Computed values

crystal, space group, system, functional, remark, formation energy [eV]
SnLa₆P₂Se₃, No. 2, "neutral Seᵢ center, 36-atom simulation cell, with respect to the elemental phases", r²SCAN+SOC, doubtful: it includes the strain energy of another functional's geometry, -0.02
KMgAgS2, P2/c, "neutral S-on-Ag antisite, 40-atom cell, from the pure elements", r²SCAN, -, 1.31
Al₂In₄As₅Sb, No. 156, "neutral Sbᵢ center, 36-atom simulation cell, with respect to the elemental phases", PBEsol, "doubtful: the cell, or its vacuum, may be too small for this result", 2.14
CdPbSeTe, No. 160, "neutral Te_Pb center, 28-atom simulation cell, with respect to the elemental phases", PBEsol, doubtful, 2.36
Co-Ni compound Co₁₃Ni₃, No. 38, "neutral v_Co center (site 4 of 7), in the nickel-rich limit, using a cell of 32 atoms", SevenNet-0 (machine-learned potential), -, 1.02
zirconium gallium carbide Zr₄GaC₂, No. 63, "neutral Zr_Ga center, 42-atom simulation cell, with respect to the elemental phases", PET-OMat-S (machine-learned potential), -, 3.12
PdPS, No. 198, "neutral v_S center, 24-atom simulation cell, with respect to the elemental phases", r²SCAN, -, 2.03
MnLaSiN, No. 129, "neutral Bᵢ center, 32-atom simulation cell, with respect to the elemental phases", HSE06, doubtful: it includes the strain energy of another functional's geometry, 1.02